DFT results

Q: What does DFT (r2SCAN) give for LaAsTe (space group Pnma)?
A: The formation energy per atom is -1.48 eV per atom.